Calculated properties

Formula & Space group & Case & Method & Result \\
\hline
LaRu$_{2}$Zn$_{3}$ & P6/mmm & - & r²SCAN & E$_{f}$ -0.19 eV atom⁻¹ \\
Mo$_{2}$NiGa & F$\bar{4}$3m & - & PBEsol+DMFT & maximum long-time d-shell magnetic moment in the paramagnetic phase 0.158 μB; largest instantaneous d-shell moment m$_{inst}$ 1.711 μB; quasiparticle mass enhancement factor m*/m$_{b}$ 1.321 \\
ZrAuZn2 & P4/mmm & - & r²SCAN & E$_{f}$ -0.32 eV atom⁻¹ \\
MgPbSeS & I4$_{1}$md & lattice fixed to that of MgCdSeS & PBEsol & lowest q = 0 optical phonon frequency ν$_{opt}$ (minus sign if imaginary) 38.81 cm⁻¹ \\
Cd$_{5}$ZnO$_{6}$ & P$\bar{4}$m2 & - & SevenNet-l3i5 (machine-learned potential) & E$_{f}$ -1.02 eV atom⁻¹ \\
Pb$_{3}$MgSe$_{2}$Te$_{2}$ & R3m & - & PBEsol & cell volume per atom 28.9 A^3/atom \\
In$_{3}$AlSbAs$_{3}$ & Amm2 & - & HSE06 & computed E$_{g}$ (direct) 0.591 eV; harmonic average of the effective mass of holes over crystal directions 0.108 m_0 \\
LaIrRh & Imma & - & PET-OMat-S (machine-learned potential) & lowest q = 0 optical phonon frequency ν$_{opt}$ (minus sign if imaginary) 45.36 cm⁻¹ \\
Ga$_{2}$AlPAs$_{2}$ & P3m1 & pressure: 4 GPa & HSE06 & computed band gap 1.85 eV \\
Ti$_{3}$Al$_{5}$ & Pmm2 & - & PBEsol & volumetric mass density 3.599 g cm⁻³; mean nearest-neighbor separation 2.767 angstrom; cell parameter a 3.819 angstrom; lattice parameter b 5.934 angstrom; c-axis length 5.671 angstrom; average of the 12 shortest interatomic distances from the Ti site 2.825 angstrom \\
W$_{2}$MoSiC$_{4}$ & P3m1 & - & PET-OMat-S (machine-learned potential) & single-crystal elastic constant C44 55.16 GPa; VRH Poisson's ratio 0.365; polycrystalline P-wave velocity 5.807 km s⁻¹; isotropic aggregate V$_{S}$ 2.677 km s⁻¹; Θ$_{D}$ (elastic) 389.4 K \\
Sr$_{2}$ScTaO$_{6}$ & I4/m & - & HSE06 & computed E$_{g}$ (direct) 5.093 eV \\